First-principles data

RPBE gives Th at the Σ9 (221)[1-10] symmetric tilt grain boundary in fcc Ir (one solute atom per 0.89 nm²) (remark: the same calculation in r2SCAN missed its lab check) a minimum segregation energy over all sites, relative to a substitutional site in bulk Ir (negative if bound) of -2.13 eV.